Calculated properties

| Compound | Space group | System | Method | Remark | Result |
|---|---|---|---|---|---|
| HfZnAl2 | P4/mmm | (111) surface | RPBE | on (111), C next to Al and Hf, O to Hf | ΔE‡(CO2* dissociation, RPBE) 0.54 eV; RPBE energy of the CO2 dissociation transition state relative to the gas-phase molecule and clean surface 0.06 eV |
| LuNiGa2 | Cmcm | (010) surface | RPBE | on (010), next to Lu | ΔE‡(CO2* dissociation, RPBE) 1.22 eV |
| chalcopyrite lithium indium telluride | - | (110) facet | RPBE | on (110), C nearest to In, O to Li and Te | ΔE‡(CO2* dissociation, RPBE) 2.70 eV; dissociative adsorption barrier of gas-phase CO2 (RPBE) 2.537 eV; DFT-RPBE energy of side-by-side CO2 dissociation products 1.80 eV; RPBE energy of the CO2 dissociation transition state relative to the gas-phase molecule and clean surface 2.54 eV |